With TASK, we obtain for defect complex of an oxygen vacancy and an added hydrogen atom near the a-HfO2/a-InGa3Zn2O8 heterointerface (0.2 Å into the a-HfO2 from interface 1) (remark: one site in one model; shallow levels aren't counted; the passivant doesn't stay bonded at the defect; its depth differs with its charge) a stable defect charge from VBM to CBM of amorphous InGa3Zn2O8 of 3 e.

With r2SCAN meta-GGA, we obtain for Hf_Ga point defect close to the interface of amorphous Al2O3 on amorphous InGa3Zn2O8 (2.2 Å into the a-InGa3Zn2O8 from interface 1) (remark: one site in one model; shallow levels aren't counted) a stable defect charge from VBM to CBM of amorphous InGa3Zn2O8 of 1 e.